r2SCAN+SOC predicts that Mg4Zn3HgF8 (R-3m, #166) (remark: doubtful: it includes the strain energy of another functional's geometry) has an energy of mixing from MgHgF2 and MgZnF2 in the R-3m structure of -3.851 meV/atom.